{"formula": "RhPt3Zn4", "sg": "P4/mmm", "xc": "r2SCAN", "density of states within about 0.4 eV of the Fermi energy [states/eV per atom]": 0.234}
{"formula": "Au", "sg": "Im-3m", "xc": "WC", "density of states within about 0.4 eV of the Fermi energy [states/eV per atom]": 0.278}
{"formula": "Hf3Zn3N", "sg": "Fd-3m", "xc": "optB88-vdW", "remark": "doubtful: the average over energy may be far from the value at the Fermi level itself, and can even change the other way", "density of states within about 0.4 eV of the Fermi energy [states/eV per atom]": 0.597}
{"formula": "Sc5Si2Bi", "sg": "Fmmm", "case": "substitutional zinc impurity at the silicon site, 1 of 8 replaced", "xc": "r²SCAN+SOC", "density of states within about 0.4 eV of the Fermi energy [states/eV per atom]": 1.035}
{"formula": "IrGaO4", "sg": "I41md", "case": "substitutional carbon impurity at the oxygen site (next to 2 Ga and 1 Ir), 12.5% C doping", "xc": "HSE06", "density of states within about 0.4 eV of the Fermi energy [states/eV per atom]": 0.073}
{"formula": "CaMg8Rh4", "sg": "C2/m", "xc": "HSEsol", "density of states within about 0.4 eV of the Fermi energy [states/eV per atom]": 0.331}
{"formula": "Hf2Ru6C", "sg": "Fm-3m", "xc": "TASK", "density of states within about 0.4 eV of the Fermi energy [states/eV per atom]": 0.872}
{"formula": "La2Co5B4", "sg": "Fmmm", "case": "substitutional platinum impurity at the cobalt site (site 1 of 3), 1 of 15 replaced", "xc": "r²SCAN+rVV10", "density of states within about 0.4 eV of the Fermi energy [states/eV per atom]": 0.464}
{"formula": "V5Sb4", "sg": "I4/m", "xc": "WC", "density of states within about 0.4 eV of the Fermi energy [states/eV per atom]": 0.756}
{"formula": "ordered Sr0.5Ca0.5HfSb2", "sg": "P2/m", "xc": "LDA", "density of states within about 0.4 eV of the Fermi energy [states/eV per atom]": 0.259}
{"formula": "Mn3PtNi4", "sg": "Cmmm", "xc": "r²SCAN+rVV10", "density of states within about 0.4 eV of the Fermi energy [states/eV per atom]": 0.687, "spin polarisation in the vicinity of the Fermi level [%]": -22.82, "largest local magnetic moment (spin contribution) [μ_B]": 3.795}
{"formula": "YFePdSi2", "sg": "I-4m2", "case": "neutral palladium vacancy defect, 25-atom simulation cell", "xc": "HSEsol", "density of states within about 0.4 eV of the Fermi energy [states/eV per atom]": 0.301}
{"formula": "V3Te", "sg": "Pm-3n", "xc": "AM05", "density of states within about 0.4 eV of the Fermi energy [states/eV per atom]": 0.634}
{"formula": "SnSTe", "sg": "R3m", "case": "substitutional lead impurity at the tin site (3-fold site), 1 of 8 replaced", "xc": "AM05", "density of states within about 0.4 eV of the Fermi energy [states/eV per atom]": 0.328}
{"formula": "YCo4Al", "sg": "P-6m2", "case": "Rh substituting for Co (6-fold site), 1 in 24", "xc": "r2SCAN", "density of states within about 0.4 eV of the Fermi energy [states/eV per atom]": 0.766, "spin polarisation in the vicinity of the Fermi level [%]": -48.56, "total spin moment per cell [μ_B]": 32.41, "largest local magnetic moment (spin contribution) [μ_B]": 1.814}
{"formula": "Sc3InO2", "sg": "Pmmn", "case": "neutral native scandium interstitial, 24-atom simulation cell", "xc": "HSE06", "density of states within about 0.4 eV of the Fermi energy [states/eV per atom]": 0.414}
{"formula": "PdAg2", "sg": "Pnma", "xc": "GAM", "density of states within about 0.4 eV of the Fermi energy [states/eV per atom]": 0.326}
{"formula": "Ti6ZnGa", "sg": "Pm-3", "case": "substitutional germanium impurity at the gallium site, 1 of 4 replaced", "xc": "PBEsol", "density of states within about 0.4 eV of the Fermi energy [states/eV per atom]": 1.162}
{"formula": "HfCuAl5", "sg": "P4/mmm", "case": "substitutional manganese impurity at the copper site, 1 of 4 replaced", "xc": "HSEsol", "density of states within about 0.4 eV of the Fermi energy [states/eV per atom]": 0.273}
{"formula": "SnMoSe3Te", "sg": "P3m1", "case": "I substituting for Te, 1 in 4", "xc": "HSEsol", "density of states within about 0.4 eV of the Fermi energy [states/eV per atom]": 0.232}
{"formula": "TaSn2S4Se2", "sg": "P-3m1", "xc": "r²SCAN+D3(BJ)-ATM+SOC", "density of states within about 0.4 eV of the Fermi energy [states/eV per atom]": 0.228}
{"formula": "ordered Ta0.5Nb0.5MoS4", "sg": "Pmm2", "case": "neutral native sulfur interstitial, 24-atom simulation cell", "xc": "HSE06+D3(BJ)", "density of states within about 0.4 eV of the Fermi energy [states/eV per atom]": 0.125}
{"formula": "Zr5Si3N", "sg": "P63/mcm", "xc": "AM05", "density of states within about 0.4 eV of the Fermi energy [states/eV per atom]": 0.451}
{"formula": "Hf2ZrNbN4", "sg": "P-6m2", "xc": "r²SCAN-L", "density of states within about 0.4 eV of the Fermi energy [states/eV per atom]": 0.351}
{"formula": "GaB5P6", "sg": "Cm", "xc": "PBEsol", "density of states within about 0.4 eV of the Fermi energy [states/eV per atom]": 0.044}
{"formula": "LaMnAl11", "sg": "P-1", "case": "substitutional mercury impurity at the aluminum site (next to 10 Al), 1 of 22 replaced", "xc": "HSE03", "density of states within about 0.4 eV of the Fermi energy [states/eV per atom]": 0.385}
{"formula": "Nb2WCrC2", "sg": "P4mm", "case": "neutral C vacancy (next to 1 Cr and 5 Nb), 24-atom cell", "xc": "PBEsol", "density of states within about 0.4 eV of the Fermi energy [states/eV per atom]": 0.514}
{"formula": "LiNiH3", "sg": "Pm-3m", "xc": "r2SCAN", "density of states within about 0.4 eV of the Fermi energy [states/eV per atom]": 0.158}
{"formula": "Ca4Mg3", "sg": "R-3", "case": "neutral native calcium interstitial, 28-atom simulation cell", "xc": "r2SCAN", "density of states within about 0.4 eV of the Fermi energy [states/eV per atom]": 0.813}
{"formula": "tau-MnAl", "case": "substitutional bismuth impurity at the manganese site, 1 of 16 replaced", "xc": "r2SCAN", "density of states within about 0.4 eV of the Fermi energy [states/eV per atom]": 0.528, "spin polarisation in the vicinity of the Fermi level [%]": -29.94, "largest local magnetic moment (spin contribution) [μ_B]": 3.292}
{"formula": "SrMo31", "sg": "Fm-3m", "xc": "r2SCAN", "density of states within about 0.4 eV of the Fermi energy [states/eV per atom]": 0.574}
{"formula": "CsCl-type RuSi", "sg": "Pm-3m", "xc": "HSE06", "density of states within about 0.4 eV of the Fermi energy [states/eV per atom]": 0.119}